First-principles data

We ran PET-OMat-S (machine-learned potential) on monoclinic Mo2SSe3 (Cm, monoclinic) (remark: doubtful: it includes the strain energy of another functional's geometry) and found that its configurational energy (Pm ordering taken as zero) is 12.20 meV atom⁻¹.
When monoclinic Cr3NiP4 (Cc, monoclinic) is calculated with r2SCAN (remark: doubtful: it includes the strain energy of another functional's geometry), the configurational energy (Pm ordering taken as zero) is 25.47 meV atom⁻¹.
We ran HSE06 on monoclinic K2MgSSe3Zr (C2/m, monoclinic) (C2/m configuration, 50% heteroatomic pairs) and found that its configurational energy (Pm ordering taken as zero) is 12.01 meV atom⁻¹.
When monoclinic MoTe8W3 (Cm, monoclinic) is calculated with HSE12s (remark: doubtful: it includes the strain energy of another functional's geometry), the configurational energy (Pm ordering taken as zero) is 0.034 meV atom⁻¹.
We ran HSE06 on monoclinic Co4Ge4TaV3 (Cc, monoclinic) (remark: doubtful: it includes the strain energy of another functional's geometry) and found that its configurational energy (Pm ordering taken as zero) is 2.717 meV atom⁻¹.
We ran optB88-vdW on Ba2Pd2SeS3 (C2) (remark: doubtful: it includes the strain energy of another functional's geometry) and found that its configurational energy (Pm ordering taken as zero) is -1.621 meV atom⁻¹.
We ran r2SCAN-L on orthorhombic B4Mo3V (Cmc21, orthorhombic) (Cmc21 configuration, 50% heteroatomic pairs) (remark: doubtful: it includes the strain energy of another functional's geometry) and found that its configurational energy (Pm ordering taken as zero) is 4.413 meV atom⁻¹.
When Al3GaN3P (P1) is calculated with LDA (remark: doubtful: it includes the strain energy of another functional's geometry), the configurational energy (Pm ordering taken as zero) is -14.12 meV atom⁻¹.